First-principles data

Crystal; Symmetry; Method; Enthalpy of formation [eV/atom]
Ba4ThO6; No. 167; DFT-r2SCAN; -3.09
LaRhGe2; No. 63; DFT-r2SCAN; -0.93